Al5Pd2Zr, slab cut parallel to the (100) plane, ca. 10 Å thick, in the ordered crystal's own setting; BEEF-vdW; DOS within ~0.2 eV of E_F: 0.380 states/eV per atom
Mg3Rh2Zn4 (C2/m), (100) facet, film thickness 16.6 Å; r2SCAN+SOC; DOS within ~0.2 eV of E_F: 0.323 states/eV per atom